Simulation summary

| compound | system | theory | remark | result |
|---|---|---|---|---|
| clean TiN (100) facet | reaction C3H9Si* + H2 → C3H10Si + H* at a full inhibitor layer of chlorotrimethylsilane (bound by SiMe3Cl → SiC3H9* + Cl*; 2.2 per nm²), slab cell with a surface area of 1.78 nm² | r2SCAN+rVV10 | - | H-Si distance at the transition state (a bond that the reaction forms) 1.87 Å; H-H distance at the transition state (a bond that the reaction breaks) 0.99 Å; C-Ti distance at the transition state (a bond that the reaction breaks) 2.81 Å; lower bound on the transition state's imaginary frequency 828 cm-1; zero-point correction to the transition-state energy (relative to the separated reactants) 0.05 eV |
| 2×1 reconstruction of Si(100) with one OH and one H coadsorbed on each dimer and OH at the same end of every dimer in a row | reaction BuSH → SBu* + H* (by S-H scission, opening one of the surface's Si-Si bonds; BuSH = butanethiol), slab cell with a surface area of 1.18 nm² | r2SCAN+rVV10 | - | H-Si distance at the transition state (a bond that the reaction forms) 2.01 Å; S-Si distance at the transition state (a bond that the reaction forms) 2.29 Å; S-H distance at the transition state (a bond that the reaction breaks) 1.47 Å; Si-Si distance at the transition state (a bond that the reaction breaks) 3.04 Å; lower bound on the transition state's imaginary frequency 523 cm-1 |
| β-Si3N4(0001) with 6.0 NH2 and 6.0 NH per nm² | reaction N-H* + Si2H6 → N-SiH3* + SiH4 (first ligand exchange), 1.50 nm² cell | r2SCAN+rVV10 | - | H-Si distance at the transition state (a bond that the reaction forms) 2.39 Å; Si-N distance at the transition state (a bond that the reaction forms) 1.82 Å; N-H distance at the transition state (a bond that the reaction breaks) 1.07 Å; Si-Si distance at the transition state (a bond that the reaction breaks) 3.05 Å; lower bound on the transition state's imaginary frequency 142 cm-1 |
| otherwise clean Si(001)-(2×1) with one Ge substituent in the nearest equivalent top site unbonded to the site | reaction BH2* → BH* + H* (decomposition of an adsorbed fragment; the group's H moves to a surface Si atom that is three or more bonds from its site, and its B atom bonds to a surface Si atom that is two bonds from its site) at the two atoms of one dimer (Si-BH2 and Si-H), lateral cell area of 2.36 nm² | r2SCAN+rVV10 | a bare dimer is flat rather than buckled in some state; a structure isn't fully relaxed; the surface rearranged as it relaxed | H-Si distance at the transition state (a bond that the reaction forms) 1.68 Å; B-Si distance at the transition state (a bond that the reaction forms) 3.66 Å; B-H distance at the transition state (a bond that the reaction breaks) 1.85 Å; lower bound on the transition state's imaginary frequency 1099 cm-1 |
| otherwise hydrogen-terminated 4H-SiC(000-1) surface with steps one bilayer high | reaction C2H5* → H* + C2H4(g) (β-hydride elimination; the group's β H atom goes to the Si atom that bore the alkyl) at two neighbouring atoms of a step's edge (Si-C2H5 and Si-H), lateral cell area of 2.62 nm² | r2SCAN+rVV10 | - | H-Si distance at the transition state (a bond that the reaction forms) 1.63 Å; C-H distance at the transition state (a bond that the reaction breaks) 1.35 Å; Si-C distance at the transition state (a bond that the reaction breaks, shorter of two) 2.33 Å; Si-C distance at the transition state (a bond that the reaction breaks, longer of two) 2.33 Å; lower bound on the transition state's imaginary frequency 713 cm-1 |